DFT results

r²SCAN predicts that Mn3Si2Te6 (P-31c) has an atomic volume of 28 Å³/atom.

r²SCAN predicts that Ba2 Ni1 O6 Sn1 (Fm3̄m) has a largest atom-resolved magnetic moment of 2.00 μB and a saturation magnetisation μ_0M_s of 0.34 T.

r²SCAN predicts that CoNiAs (P4/nmm) (no spin) has a compression modulus of 197 GPa.

r²SCAN gives Mn2 Ni1 Pt1 Sb2 (R3m) a ρ_calc of 9.08 g/cm^3, an E_compound − E_competing phases of 11 meV per atom, an E_coh per atom of 4.13 eV atom⁻¹ and a density of states at the Fermi level of 0.31 per eV per atom.

r2SCAN+U predicts that Co1 Cr2 O7 (Cmcm) (remark: the magnetic order is undecided) has a magnetic moment of 0.0 μB per atom.

r²SCAN predicts that Co3 Fe2 Mn2 Ni1 (P4/mmm) has a calculated bandgap energy of 0.0 eV.

r²SCAN predicts that H5 K1 Mn2 (P6̄2m) has an atomic volume of 12 Å³/atom.

r²SCAN gives B1 Ir1 S3 (C2/c) an atomic volume of 15 Å³/atom.

r²SCAN gives Cr2 N4 Os1 (Fd3̄m) a ρ_calc of 8.08 g/cm^3, an E_compound − E_competing phases of 313 meV per atom, an E_coh per atom of 5.08 eV atom⁻¹ and a density of states at the Fermi level of 0.50 per eV per atom.

r²SCAN predicts that Au2 Ba1 C6 Cd1 N6 (P1) has a ρ_calc of 3.81 g/cm^3, an E_compound − E_competing phases of 322 meV per atom and an E_coh per atom of 5.22 eV atom⁻¹.

r²SCAN predicts that rubidium pentafluoroaluminate (Rb₂AlF₅) (P4/mmm) has a magnetic moment of 0.0 μB per atom.

GGA-PBE gives Cr1 H1 S2 (R3m) a largest atom-resolved magnetic moment of 2.58 μB, a saturation magnetisation μ_0M_s of 0.00 T and a FM stabilisation energy against the most favourable competing order of -7.1 meV per magnetic atom.

r2SCAN+rVV10 predicts that Cu1 Li1 Te2 Tl2 (Pmn2₁) has a ΔE_f of -0.4 eV atom⁻¹.

r2SCAN+rVV10 gives CsAuIBr2 (I4/mmm) a calculated bandgap energy of 0.6 eV.

r²SCAN predicts that Co1 Cr1 O6 Y2 (P2₁/c) has a ΔE_f of -2.9 eV atom⁻¹.

HSE predicts that Cu1 F1 Sr1 Te1 (P4/nmm) has a calculated bandgap energy of 2.5 eV.

r2SCAN+U+rVV10 gives Cl5 Cs3 Mn1 (I4/mcm) an atomic volume of 34 Å³/atom.

r²SCAN gives H1 Ni12 (P3̄m1) a ΔE_f of 0.0 eV atom⁻¹.

r²SCAN gives Hg1 Ni3 S2 Sn1 (R3̄m) a magnetic moment of 0.0 μB per atom.

r²SCAN gives Ho5 Tl3 (Pnma) an atomic volume of 28 Å³/atom.

r²SCAN gives Eu2 H2 P1 (P3̄m1) a ρ_calc of 5.74 g/cm^3, an E_compound − E_competing phases of 41 meV per atom, an E_coh per atom of 3.40 eV atom⁻¹ and a density of states at the Fermi level of 1.40 per eV per atom.

PBE against the same structure gives KPbIF2 (I4mm) (compare: structure) a GGA-PBE energy difference, this structure minus the lower one in the trial report of 6 meV per atom.

derived from r2SCAN and from the RPA on formation and cohesion (on PBE's orbitals) predicts that w-aluminum nitride has a shift in formation energy E_f due to the RPA correction of 0.08 eV atom⁻¹.

r2SCAN+rVV10 predicts that PrZrSb (I4/mmm) has a ρ_calc of 7.20 g/cm^3 and a density of states at the Fermi level of 0.771 per eV per atom.

r²SCAN predicts that Co1 Fe1 Ge1 Ru1 (F4̄3m) has a ΔE_f of -0.2 eV atom⁻¹.

HSE gives Cd3 O4 Sr1 (Pm3̄m) a ΔE_f of -1.4 eV atom⁻¹.

r²SCAN predicts that F1 O4 V2 (Pmmn) has an atomic volume of 13 Å³/atom.

r2SCAN+rVV10 predicts that K4 O4 Te1 W1 (P3m1) has an atomic volume of 25 Å³/atom.

a test of r2SCAN's magnetic order (no splitting calculated) gives Ag1 Cu1 F4 (P2₁/c) an average altermagnetic splitting ⟨ΔE⟩ from HSE06 of 0.000 eV.

r²SCAN gives MgPdPtCu (I4/mmm) a magnetic moment of 0.0 μB per atom.

HSE predicts that K3 Sn3 Sr1 Tl1 (P1̄) has a calculated minimum direct energy gap of 0.93 eV.

r²SCAN predicts that C4 Hf3 Pb2 Zr2 (R3̄m) has a ΔE_f of -0.8 eV atom⁻¹.